Calculated properties

Formula & Symmetry & Functional & Result \\
\hline
HfTi$_{8}$PbSi$_{2}$C$_{6}$ & P$\bar{3}$m1 & r²SCAN & magnetic moment per atom 0.0 μB/atom \\
CsFeO$_{2}$ & Ima2 & r2SCAN+U & mean atomic volume 19 A^3/atom \\
Mo$_{2}$O$_{5}$ & C2/m & r2SCAN+U & mass density 3.67 g/cm^3; decomposition energy (negative if stable) 55 meV atom⁻¹ \\
Y$_{5}$Ge & Pnma & r²SCAN & mass density 4.66 g/cm^3; crystal binding energy relative to isolated atoms 4.43 eV/atom; density of states at the Fermi level 0.702 per eV per atom \\
PdAl$_{2}$O$_{4}$ & P2/m & r²SCAN & mass density 5.20 g/cm^3; decomposition energy (negative if stable) 43 meV atom⁻¹; crystal binding energy relative to isolated atoms 5.72 eV/atom; density of states at the Fermi level 0.06 per eV per atom \\
TaV2In & P4/mmm & r²SCAN & heat of formation -0.1 eV/atom \\
BaZrSe$_{3}$ & Pnma & r2SCAN+rVV10 & bulk elastic modulus 50 GPa \\
VRhGa$_{2}$ & P2$_{1}$ & r²SCAN & mass density 8.38 g/cm^3; decomposition energy (negative if stable) 105 meV atom⁻¹; crystal binding energy relative to isolated atoms 4.36 eV/atom; density of states at the Fermi level 0.06 per eV per atom \\
MgW$_{2}$CoP$_{4}$ & Pnnm & r2SCAN+rVV10 & calculated band gap 0.0 eV \\
GeC$_{2}$Br$_{2}$ & P$\bar{3}$m1 & r2SCAN+D4 & heat of formation -0.3 eV/atom \\
Fe$_{2}$SiO$_{3}$Se & Pbcm & r2SCAN+rVV10 & heat of formation -1.7 eV/atom \\
ZnHf$_{2}$O$_{5}$ & Cc & r²SCAN & mass density 8.32 g/cm^3; decomposition energy (negative if stable) 80 meV atom⁻¹; crystal binding energy relative to isolated atoms 6.73 eV/atom \\